{"formula": "the reaction RhCl(PF3)2* → Rh(PF3)2* + Cl* on Rh(111) precovered with 3.8 NH per nm²", "case": "1.57 nm² cell", "xc": "rev-vdW-DF2", "Rh-Cl bond length in the transition state (breaking bond) [Å]": 3.50, "transition-state imaginary-mode wavenumber with immobile slab atoms, sign dropped [cm^-1]": 58, "net adsorbate charge at the transition state from Bader analysis [e]": -0.62, "ZPE difference between transition state and initial state [eV]": -0.01}